compound, space group, system, functional, work function Φ [eV]
ScHfSb(001) surface, "P4/nmm, tetragonal", -, r2SCAN, 2.84
TbIr3B2(11-21) surface, "P6/mmm, hexagonal", -, r2SCAN, 4.60
Li4YbMg4(110) surface, "I4/mmm, tetragonal", -, r2SCAN, 3.17
L21 Au2HfIn(211) surface, -, -, r2SCAN, 4.25
Nb2GaGe2Si(001) surface, "Pmma, orthorhombic", -, r2SCAN, 4.28
NaRh2H7, Cmmm, (001) surface, r2SCAN, 3.59
Fe6Al2C, Fm-3m, (211) surface, r2SCAN, 4.47
HfN2, R-3m, (0001) surface, r2SCAN, 6.65